Calculations on tetragonal TaMoCo6 in P4/mmm (+3% biaxial strain in the (001) plane) with EAM (force field) yield a volume per atom of 12 Å³/atom. Calculations on trigonal Pd2In3 in P-3m1 with DFT-PBEsol yield a volume per atom of 20 Å³/atom.